Calculated properties

We ran r²SCAN on a substitutional In impurity at the Hg site (In_Hg) in AlGaHgS₃Se (space group P1) (1 in 5) and found that its computed largest Eg near the Fermi energy is 1.843 eV and its computed electronic gap between occupied and empty levels is 0.000 eV.